Computed values

electron-induced dipolar dissociation of gaseous As(O)H2 into O⁻ and AsH2⁺ by ωB97M-V//ωB97X-D3(BJ) (remark: not checked against measurements) → reaction threshold energy from thermochemistry at 0 K 11.10 eV
an intermediate of the gas-phase reaction HfCpCl3 + Si(NH2)4 → Hf(NH2)Cl3 + Si(NH2)3(cyclo[CHCHCHCHCH]), singlet, with both the old and the new bonds; second reactant: a molecular model of an amino group; surface modeled: silicon nitride by ωB97X-D3(BJ) → distance between the Si and C atoms that become bonded in the reaction 1.95 Å, MBO of the Si–C bond that forms in the reaction 0.85